Calculated properties

[RPBE//rev-vdW-DF2] reaction Pt(MeCp)(CH3)3(g) + SiH4(g) → PtSi(s) + cyclo[C(CH2)CHCHCHCH](g) + 3/2 C2H4(g) + 4 H2(g) (remark: this method missed its lab check, putting depositions too far uphill): electronic energy of reaction = 0.04 eV, Gibbs reaction energy at 200 °C, all gases at 1 bar each = -3.11 eV, Gibbs reaction energy at 300 °C, all gases at 1 bar each = -3.65 eV, Gibbs reaction energy at 400 °C, all gases at 1 bar each = -4.20 eV
[RPBE//rev-vdW-DF2] reaction TaI5(g) + 13/8 Si2Cl6(g) + 39/8 H2(g) → TaSi2(s) + 5/4 SiI4(g) + 39/4 HCl(g) (remark: this method missed its lab check, putting depositions too far uphill): electronic energy of reaction = 5.42 eV, Gibbs reaction energy at 200 °C, all gases at 1 bar each = 2.90 eV, Gibbs reaction energy at 300 °C, all gases at 1 bar each = 2.39 eV, Gibbs reaction energy at 400 °C, all gases at 1 bar each = 1.89 eV
[RPBE//rev-vdW-DF2] reaction ScCp2Cl(g) + 4 Al(CH3)3(g) + H2(g) → Al3Sc(s) + AlCl(g) + 2 CpH(g) + 12 CH3(g) (remark: this method missed its lab check, putting depositions too far uphill): electronic energy of reaction = 22.47 eV, Gibbs reaction energy at 200 °C, all gases at 1 bar each = 15.72 eV, Gibbs reaction energy at 300 °C, all gases at 1 bar each = 14.51 eV, Gibbs reaction energy at 400 °C, all gases at 1 bar each = 13.32 eV
[rev-vdW-DF2] reaction Rh(acac)(cod)(g) + 11 O2(g) → Rh(s) + 11 CO2(g) + 2 CO(g) + 19/2 H2(g), acac: acetylacetonate, cod: 1,5-cyclooctadiene (remark: this method missed its lab check, putting depositions too far uphill): electronic energy of reaction = -39.58 eV, Gibbs reaction energy at 200 °C, all gases at 1 bar each = -47.58 eV, Gibbs reaction energy at 300 °C, all gases at 1 bar each = -48.90 eV, Gibbs reaction energy at 400 °C, all gases at 1 bar each = -50.25 eV
[r²SCAN+rVV10//rev-vdW-DF2] reaction Ru(CH3)Cp(CO)2(g) + 5 NH3(g) → Ru(s) + 5 HCN(g) + 2 CO(g) + 7 H2(g) + CH4(g) (remark: this method missed its lab check, putting depositions too far uphill): electronic energy of reaction = 12.27 eV, Gibbs reaction energy at 200 °C, all gases at 1 bar each = 4.63 eV, Gibbs reaction energy at 300 °C, all gases at 1 bar each = 3.41 eV, Gibbs reaction energy at 400 °C, all gases at 1 bar each = 2.18 eV
[RPBE//rev-vdW-DF2] reaction 5/4 Mo3Si(s) + MoF5(g) → 19/4 Mo(s) + 5/4 SiF4(g) (remark: this method missed its lab check, putting depositions too far uphill): electronic energy of reaction = -3.56 eV, Gibbs reaction energy at 200 °C, all gases at 1 bar each = -3.46 eV, Gibbs reaction energy at 300 °C, all gases at 1 bar each = -3.45 eV, Gibbs reaction energy at 400 °C, all gases at 1 bar each = -3.43 eV
[optB88-vdW//rev-vdW-DF2] reaction Ti(CH3CH(CH3)O)4(g) + 4 SiHCl3(g) → TiSi2(s) + 2 SiCl4(g) + 4 CH3C(CH3)O(g) + 2 H2(g) + 4 HCl(g) (remark: this method missed its lab check, putting depositions too far uphill): electronic energy of reaction = 9.22 eV, Gibbs reaction energy at 200 °C, all gases at 1 bar each = 3.69 eV, Gibbs reaction energy at 300 °C, all gases at 1 bar each = 2.70 eV, Gibbs reaction energy at 400 °C, all gases at 1 bar each = 1.71 eV
[optB88-vdW//rev-vdW-DF2] reaction Rh(s) + RhF6(g) → 2 RhF3(s) (remark: this method missed its lab check, putting depositions too far uphill): electronic energy of reaction = -4.48 eV, Gibbs reaction energy at 200 °C, all gases at 1 bar each = -3.33 eV, Gibbs reaction energy at 300 °C, all gases at 1 bar each = -3.11 eV, Gibbs reaction energy at 400 °C, all gases at 1 bar each = -2.88 eV
[RPBE//rev-vdW-DF2] reaction 2 IrCp(CO)2(g) + 11 AlH3(N(CH3)3)(g) → Ir2Al9(s) + 2 AlCp(g) + 11 N(CH3)3(g) + 4 CO(g) + 33/2 H2(g) (remark: this method missed its lab check, putting depositions too far uphill): electronic energy of reaction = -3.97 eV, Gibbs reaction energy at 200 °C, all gases at 1 bar each = -16.84 eV, Gibbs reaction energy at 300 °C, all gases at 1 bar each = -19.31 eV, Gibbs reaction energy at 400 °C, all gases at 1 bar each = -21.81 eV
[RPBE//rev-vdW-DF2] balanced reaction Mo(CH2CHCHCH2)3(g) + 12 H2O(g) ⟶ Mo(s) + 21 H2(g) + 12 CO(g) (remark: this method missed its lab check, putting depositions too far uphill): electronic energy of reaction = 16.74 eV, Gibbs reaction energy at 200 °C, all gases at 1 bar each = -0.33 eV, Gibbs reaction energy at 300 °C, all gases at 1 bar each = -2.96 eV, Gibbs reaction energy at 400 °C, all gases at 1 bar each = -5.64 eV
[optB88-vdW//rev-vdW-DF2] reaction 13/3 AlH3(N(CH3)3)(g) + TiI4(g) → Al3Ti(s) + 4/3 AlI3(g) + 13/3 N(CH3)3(g) + 13/2 H2(g) (remark: this method missed its lab check, putting depositions too far uphill): electronic energy of reaction = 0.17 eV, Gibbs reaction energy at 200 °C, all gases at 1 bar each = -3.95 eV, Gibbs reaction energy at 300 °C, all gases at 1 bar each = -4.74 eV, Gibbs reaction energy at 400 °C, all gases at 1 bar each = -5.55 eV
[r²SCAN+rVV10//rev-vdW-DF2] reaction 2 MoOCl4(g) + 7/4 Si2H6(g) → MoSi2(s) + MoO2Cl2(g) + 3/2 SiCl4(g) + 21/4 H2(g) (remark: this method missed its lab check, putting depositions too far uphill): electronic energy of reaction = -5.99 eV, Gibbs reaction energy at 200 °C, all gases at 1 bar each = -8.00 eV, Gibbs reaction energy at 300 °C, all gases at 1 bar each = -8.37 eV, Gibbs reaction energy at 400 °C, all gases at 1 bar each = -8.75 eV
[optB88-vdW//rev-vdW-DF2] reaction Ni(acac)2(g) + 2 SiH3N(CH3)2(g) → NiSi2(s) + 2 CH3C(O)CHCCH2(g) + 2 CH3NCH2(g) + 3 H2(g) + 2 H2O(g), acac: acetylacetonate (remark: this method missed its lab check, putting depositions too far uphill): electronic energy of reaction = 5.34 eV, Gibbs reaction energy at 200 °C, all gases at 1 bar each = 0.51 eV, Gibbs reaction energy at 300 °C, all gases at 1 bar each = -0.37 eV, Gibbs reaction energy at 400 °C, all gases at 1 bar each = -1.27 eV
[rev-vdW-DF2] reaction 6 RuSi(s) + Ru3(CO)12(g) → 6 SiO2(s) + 9 Ru(s) + 12 C(s) (remark: this method missed its lab check, putting depositions too far uphill): electronic energy of reaction = -27.59 eV, Gibbs reaction energy at 200 °C, all gases at 1 bar each = -24.07 eV, Gibbs reaction energy at 300 °C, all gases at 1 bar each = -23.39 eV, Gibbs reaction energy at 400 °C, all gases at 1 bar each = -22.70 eV
[r²SCAN+rVV10//rev-vdW-DF2] reaction Ti(CH3)Cl3(g) + 4 Al(CH3)3(g) + 7/2 H2(g) → TiAl(s) + 3 Al(CH3)2Cl(g) + 7 CH4(g) (remark: this method missed its lab check, putting depositions too far uphill): electronic energy of reaction = -5.80 eV, Gibbs reaction energy at 200 °C, all gases at 1 bar each = -5.53 eV, Gibbs reaction energy at 300 °C, all gases at 1 bar each = -5.59 eV, Gibbs reaction energy at 400 °C, all gases at 1 bar each = -5.64 eV
[rev-vdW-DF2] reaction 3 Rh(Me-amd)(CO)2(g) + 4 SiH3N(CH3)2(g) → Rh3Si4(s) + 3 CH3NCCH2(g) + 4 CH3NCH2(g) + 3 HCN(g) + 6 CO(g) + 25/2 H2(g), Me-amd: N,N'-dimethylacetamidinate (remark: this method missed its lab check, putting depositions too far uphill): electronic energy of reaction = 14.28 eV, Gibbs reaction energy at 200 °C, all gases at 1 bar each = -2.02 eV, Gibbs reaction energy at 300 °C, all gases at 1 bar each = -4.86 eV, Gibbs reaction energy at 400 °C, all gases at 1 bar each = -7.72 eV
[r²SCAN+rVV10//rev-vdW-DF2] the reaction 2 Co(CH2CHCH2)(CO)3(g) + SiHCl3(g) → Co2Si(s) + C2H4(g) + 2 C2H2(g) + 6 CO(g) + 3 HCl(g) (remark: this method missed its lab check, putting depositions too far uphill): electronic energy of reaction = 11.31 eV, Gibbs reaction energy at 200 °C, all gases at 1 bar each = 4.43 eV, Gibbs reaction energy at 300 °C, all gases at 1 bar each = 3.15 eV, Gibbs reaction energy at 400 °C, all gases at 1 bar each = 1.88 eV
[RPBE//rev-vdW-DF2] net ALD reaction NbF5(g) + 13/4 Si3H8(g) → NbSi2(s) + 13/2 SiH4(g) + 5/4 SiF4(g) (remark: this method missed its lab check, putting depositions too far uphill): electronic energy of reaction = -3.39 eV, Gibbs reaction energy at 200 °C, all gases at 1 bar each = -4.71 eV, Gibbs reaction energy at 300 °C, all gases at 1 bar each = -4.95 eV, Gibbs reaction energy at 400 °C, all gases at 1 bar each = -5.18 eV
[RPBE//rev-vdW-DF2] reaction Co(CH2CHCH2)(CO)3(g) + SiH3Cl(g) → CoSi(s) + 1/2 C2H4(g) + C2H2(g) + 3 CO(g) + 3/2 H2(g) + HCl(g) (remark: this method missed its lab check, putting depositions too far uphill): electronic energy of reaction = 3.86 eV, Gibbs reaction energy at 200 °C, all gases at 1 bar each = 0.24 eV, Gibbs reaction energy at 300 °C, all gases at 1 bar each = -0.43 eV, Gibbs reaction energy at 400 °C, all gases at 1 bar each = -1.10 eV
[RPBE//rev-vdW-DF2] reaction Co(Me-amd)2(g) + 6 SiH2Cl2(g) → CoSi2(s) + 2 CH3NC(CH3)NCH2(g) + 4 SiHCl3(g) + 5 H2(g), Me-amd: N,N'-dimethylacetamidinate (remark: this method missed its lab check, putting depositions too far uphill): electronic energy of reaction = 0.05 eV, Gibbs reaction energy at 200 °C, all gases at 1 bar each = -2.32 eV, Gibbs reaction energy at 300 °C, all gases at 1 bar each = -2.71 eV, Gibbs reaction energy at 400 °C, all gases at 1 bar each = -3.12 eV
[r²SCAN+rVV10//rev-vdW-DF2] reaction 13/15 Al3Ta(s) + TaF5(g) → 14/15 Ta2Al(s) + 5/3 AlF3(s) (remark: this method missed its lab check, putting depositions too far uphill): electronic energy of reaction = -5.95 eV, Gibbs reaction energy at 200 °C, all gases at 1 bar each = -4.73 eV, Gibbs reaction energy at 300 °C, all gases at 1 bar each = -4.49 eV, Gibbs reaction energy at 400 °C, all gases at 1 bar each = -4.26 eV
[optB88-vdW//rev-vdW-DF2] the reaction 5 Nb(CH3)3Cl2(g) + 3 SiCl4(g) + 37/2 H2(g) → Nb5Si3(s) + 15 CH4(g) + 22 HCl(g) (remark: this method missed its lab check, putting depositions too far uphill): electronic energy of reaction = -0.57 eV, Gibbs reaction energy at 200 °C, all gases at 1 bar each = -5.38 eV, Gibbs reaction energy at 300 °C, all gases at 1 bar each = -6.63 eV, Gibbs reaction energy at 400 °C, all gases at 1 bar each = -7.82 eV
[rev-vdW-DF2] reaction Ni(CO)4(g) + SiH3N(CH3)2(g) → NiSi(s) + CH3NCH2(g) + 4 CO(g) + 2 H2(g) (remark: this method missed its lab check, putting depositions too far uphill): electronic energy of reaction = 3.12 eV, Gibbs reaction energy at 200 °C, all gases at 1 bar each = -0.39 eV, Gibbs reaction energy at 300 °C, all gases at 1 bar each = -1.04 eV, Gibbs reaction energy at 400 °C, all gases at 1 bar each = -1.68 eV
[r²SCAN+rVV10//rev-vdW-DF2] reaction CoCp2(g) + AlH(CH3)2(g) → CoAl(s) + 4 CH3CCH(g) + 1/2 H2(g) (remark: this method missed its lab check, putting depositions too far uphill): electronic energy of reaction = 4.39 eV, Gibbs reaction energy at 200 °C, all gases at 1 bar each = 2.38 eV, Gibbs reaction energy at 300 °C, all gases at 1 bar each = 1.99 eV, Gibbs reaction energy at 400 °C, all gases at 1 bar each = 1.60 eV